Calculated properties

[r²SCAN] zinc-blende ZnS (F-43m), Pt on Zn's site (remark: this charge state isn't settled): Bader charge of the Pt atom (defect charge +1) = 0.43 e